Calculated properties

GGA-PBEsol run on TiVO4 (Pc, #7) finished: mean distance from V to its 6 nearest neighbours = 1.917 Å
PBE+D3(BJ) run on HfZrV2Te8 (P2/m, #10) finished: mean distance from V to its 6 nearest neighbours = 2.709 Å